optB88-vdW//rev-vdW-DF2 run on decomposition of adsorbed RhCl(PF3)2 to adsorbed RhCl(PF3) and adsorbed PF3 on the Rh(111) surface (remark: this method puts whole depositions too far uphill) finished: ΔEr (each adsorbed species calculated separately) = -0.37 eV